[r2SCAN on HSE06 geometries] m-hafnium(IV) oxide, complex of hydrogen in an interstitial position and a tungsten-for-hafnium substitution, charge 0, spin 1/2, about C1 symmetry, nucleus: Hf with 7 O at 2.06 to 2.25 Å, 3.5 Å from the atom with the most spin (remark: hardly checked against measurements for such a metal; the isotropic part lacks core polarization): isotropic ¹⁷⁷Hf hyperfine coupling a = 8.80 MHz, axial ¹⁷⁷Hf hyperfine coupling b (A∥ = a + 2b) = -0.25 MHz